First-principles data

## Ru$_{2}$Y$_{3}$Zn (#123)
DFT-PBEsol results
second-order elastic constant C$_{33}$: 130.6 GPa
second-order elastic constant C$_{44}$: 38.80 GPa
Drude ħω_p (rms average over x, y and z): 4.978 eV
free-carrier plasma energy in the ab plane: 5.261 eV
c-axis unscreened plasma energy: 4.357 eV
orientationally averaged ρλ figure of merit: 11.30 10⁻¹⁶ Ω m²

## Ru$_{2}$V$_{3}$W (#123)
DFT-PBEsol results
second-order elastic constant C$_{33}$: 447.7 GPa
second-order elastic constant C$_{44}$: 104.1 GPa
Drude ħω_p (rms average over x, y and z): 3.902 eV
free-carrier plasma energy in the ab plane: 4.089 eV
c-axis unscreened plasma energy: 3.500 eV
orientationally averaged ρλ figure of merit: 10.97 10⁻¹⁶ Ω m²

## BaHfLaO$_{6}$Sc (#146)
DFT-PBEsol results
second-order elastic constant C$_{33}$: 166.8 GPa
second-order elastic constant C$_{44}$: 43.49 GPa
maximum zone-centre vibrational frequency of the computational cell: 625.6 1/cm
ν$_{VRH}$: 0.332
isotropic aggregate V$_{P}$: 5.307 km s⁻¹
transverse elastic wave velocity in the polycrystal: 2.662 km s⁻¹

## Sc2In2N (R-3m)
DFT-PBEsol results
second-order elastic constant C$_{33}$: 218.9 GPa
second-order elastic constant C$_{44}$: 6.02 GPa
Drude ħω_p (rms average over x, y and z): 4.993 eV
free-carrier plasma energy in the ab plane: 5.876 eV
c-axis unscreened plasma energy: 2.400 eV
orientationally averaged ρλ figure of merit: 12.29 10⁻¹⁶ Ω m²

## AuCu$_{5}$Pt$_{2}$ (#139)
DFT-PBEsol results
second-order elastic constant C$_{33}$: 220.3 GPa
second-order elastic constant C$_{44}$: 92.05 GPa
ν$_{VRH}$: 0.358
isotropic aggregate V$_{P}$: 4.425 km s⁻¹
transverse elastic wave velocity in the polycrystal: 2.083 km s⁻¹
θ$_{D}$ from elastic constants: 296.2 K

## CCsNO (#160)
WC results
second-order elastic constant C$_{33}$: 26.10 GPa
second-order elastic constant C$_{44}$: 1.86 GPa
ν$_{VRH}$: 0.402
isotropic aggregate V$_{P}$: 2.635 km s⁻¹
transverse elastic wave velocity in the polycrystal: 1.068 km s⁻¹
θ$_{D}$ from elastic constants: 121.0 K

## ScZrN (P-6m2)
DFT-PBEsol results
second-order elastic constant C$_{33}$: 226.9 GPa
second-order elastic constant C$_{44}$: 35.66 GPa
ν$_{VRH}$: 0.271
isotropic aggregate V$_{P}$: 6.373 km s⁻¹
transverse elastic wave velocity in the polycrystal: 3.572 km s⁻¹
θ$_{D}$ from elastic constants: 475.2 K

## Ga$_{2}$Rh$_{3}$Zn (#123)
DFT-HSE06 results
second-order elastic constant C$_{33}$: 316.1 GPa
second-order elastic constant C$_{44}$: 102.4 GPa
ν$_{VRH}$: 0.295
isotropic aggregate V$_{P}$: 5.613 km s⁻¹
transverse elastic wave velocity in the polycrystal: 3.026 km s⁻¹
θ$_{D}$ from elastic constants: 423.4 K

## GdLiO$_{2}$ (#166)
DFT-PBEsol results
second-order elastic constant C$_{33}$: 206.4 GPa
second-order elastic constant C$_{44}$: 0.66 GPa
largest on-site spin moment: 6.855 μB
ν$_{VRH}$: 0.403

## Al$_{2}$CdPd$_{9}$ (#164)
DFT-PBEsol results
second-order elastic constant C$_{33}$: 291.6 GPa
second-order elastic constant C$_{44}$: 40.57 GPa
ν$_{VRH}$: 0.374
isotropic aggregate V$_{P}$: 4.860 km s⁻¹
transverse elastic wave velocity in the polycrystal: 2.181 km s⁻¹
θ$_{D}$ from elastic constants: 299.1 K

## BaLu$_{2}$O$_{3}$ (#164)
DFT-r2SCAN results
second-order elastic constant C$_{33}$: 148.1 GPa
second-order elastic constant C$_{44}$: 65.51 GPa
ν$_{VRH}$: 0.185
isotropic aggregate V$_{P}$: 4.140 km s⁻¹
transverse elastic wave velocity in the polycrystal: 2.575 km s⁻¹
θ$_{D}$ from elastic constants: 339.3 K

## Cl$_{6}$Na$_{2}$Th (#162)
HSE06+D3(BJ) results
second-order elastic constant C$_{33}$: 20.89 GPa
second-order elastic constant C$_{44}$: 4.97 GPa
maximum zone-centre vibrational frequency of the computational cell: 298.1 1/cm
ν$_{VRH}$: 0.285

## Ti2FeH2 (I4/mmm)
DFT-HSE06 results
second-order elastic constant C$_{33}$: 316.8 GPa
second-order elastic constant C$_{44}$: 105.5 GPa
ν$_{VRH}$: 0.251
isotropic aggregate V$_{P}$: 7.777 km s⁻¹
transverse elastic wave velocity in the polycrystal: 4.483 km s⁻¹
θ$_{D}$ from elastic constants: 706.2 K

## In$_{4}$PSb$_{3}$ (#156)
DFT-HSE06 results
second-order elastic constant C$_{33}$: 99.16 GPa
second-order elastic constant C$_{44}$: 20.68 GPa
ν$_{VRH}$: 0.281
empirically predicted hardness H$_{V}$: 3.711 GPa
isotropic aggregate V$_{P}$: 3.853 km s⁻¹
transverse elastic wave velocity in the polycrystal: 2.125 km s⁻¹

## Cu$_{2}$Ge$_{4}$HfTi (#99)
DFT-PBEsol results
second-order elastic constant C$_{33}$: 197.9 GPa
second-order elastic constant C$_{44}$: 94.52 GPa
ν$_{VRH}$: 0.247
isotropic aggregate V$_{P}$: 5.217 km s⁻¹
transverse elastic wave velocity in the polycrystal: 3.023 km s⁻¹
θ$_{D}$ from elastic constants: 403.4 K

## Al$_{3}$As$_{2}$InN$_{2}$ (#156)
DFT (LDA) results
second-order elastic constant C$_{33}$: 206.0 GPa
second-order elastic constant C$_{44}$: 38.50 GPa
ν$_{VRH}$: 0.321
empirically predicted hardness H$_{V}$: 6.250 GPa
isotropic aggregate V$_{P}$: 5.885 km s⁻¹
transverse elastic wave velocity in the polycrystal: 3.020 km s⁻¹